trigonal CaCu$_{2}$Bi$_{2}$ (P$\bar{3}$m1, No. 164) by PBEsol -> calculated band gap 0.00 eV
Zn3SSeTe (P3m1) by HSE06 -> calculated band gap 1.30 eV
orthorhombic ordered Sn$_{1.5}$Ge$_{2.5}$C (Imm2, No. 44), ε$_{biax}$ = +3% in the (001) plane, all other strains zero by revPBE+D3(BJ) -> calculated band gap 0.00 eV
orthorhombic ordered In$_{0.5}$Ga$_{0.5}$P$_{0.5}$As$_{0.5}$ (Pmm2, No. 25), [010] axis strained uniaxially by +1.2% by PBE0 -> calculated band gap 1.47 eV